compound, case, functional, remark, preferred charge state in the p-type limit (Fermi level at the GaAs VBM) [e], stable charge state for the Fermi level at the GaAs conduction band minimum [e]
Ga at the As site near the GaAs(110) interface with HfO2 on top, "5.2 Å into the GaAs from interface 1, the upper (110) face of GaAs against HfO2, at a site bonded to 4 Ga", r2SCAN meta-GGA, one site in one model; shallow levels aren't counted, 0.00, -2